When ZnSiN2 (space group R3m) (-3% biaxial strain in the (0001) plane) is calculated with DFT-PBE, the strain normal to the (0001) plane is 1.456 %.

We ran DFT-PBE on RuWN2 (space group P4/mmm, #123) and found that its volume is 10 Å³ per atom.

We ran DFT (LDA) on sinoite (Si2N2O) (biaxially strained by +1% in the (001) plane) (remark: without LO-TO splitting) and found that its highest zone-center phonon frequency is 1059 cm⁻¹.

We ran DFT-PBE on ordered Ga0.75Al0.25N (space group P3m1, #156) (+2% axial strain along [0001] at fixed cross-section) (remark: without LO-TO splitting) and found that its highest zone-center phonon frequency is 714 cm⁻¹.